DFT results

With HSE, we obtain for TiRhLaBaO6 (P2_1/m) a calculated band gap of 2.94 eV. With HSE, we obtain for Sr2Si5N8 (Pmn21) a calculated band gap of 4.49 eV. Experiment gives it an optical gap of 4.4 eV (approximate, reflection spectrum). With r²SCAN, we obtain for In2Na5SbTe4S4 (P2) a calculated band gap of 1.67 eV. Calculations on Ir2Ba7O12 (R32) with r²SCAN yield a calculated band gap of 0.12 eV. With r²SCAN, we obtain for Y19Hf2N23 (P4/mmm) a calculated band gap of 0.00 eV. Calculations on Cu3AsO4 (Cm) (no spin) with HSE06+D3 yield a calculated band gap of 0.97 eV. With HSE, we obtain for SnGa2BeP4 (I-4) a calculated band gap of 1.74 eV. Calculations on discandium trisulfide (Pnma) with HSE yield a calculated band gap of 1.14 eV. Measurements on Sc2S3 (Fddd) find a band gap of 2.8 eV.